PtFe₃ (R3̄m, no. 166); HSE12s; net moment: 2.61 μB per atom [experiment: PtFe3 (Cu3Au type, Pm-3m): saturation moment per atom 2.24 μB (0 K, ordered state)]
NbMnTe₄ (P2/m, no. 10), fixed IrMnTe₄ cell; N12; net moment: 0.58 μB per atom
HfCrPt4 (Pmmm); HSE (remark: not the ground state); net moment: 0.54 μB per atom
BaSr₂NiO₄ (C2/c, no. 15), external pressure of 7.5 GPa; GGA-PBEsol; net moment: 0.25 μB per atom